DFT results

hexagonal Na₂LiSbO₄ [P6̄m2], neutral point defect Na_Li, under -1% of biaxial strain in the (0001) plane (on the ordered crystal's own axes), 32-atom cell by revTPSS => theoretical highest occupied to lowest unoccupied eigenvalue gap 0.000 eV
pyrite-type osmium(IV) sulfide [Pa3̄], point defect Ta_Os, 25% Ta by DFT-PBEsol => theoretical highest occupied to lowest unoccupied eigenvalue gap 0.000 eV
Li2MnN2 [P-3m1], neutral Mn vacancy, 45-atom cell by PBE0 => theoretical highest occupied to lowest unoccupied eigenvalue gap 1.063 eV, net magnetic moment of the simulation cell (spin only) 20 μ_B, highest spin magnetic moment among all atomic sites 3.153 μ_B
tetragonal ordered PbS₀.₅Se₀.₅ [P4/mmm], point defect I_Se, 10% I by DFT (LDA) => theoretical highest occupied to lowest unoccupied eigenvalue gap 0.000 eV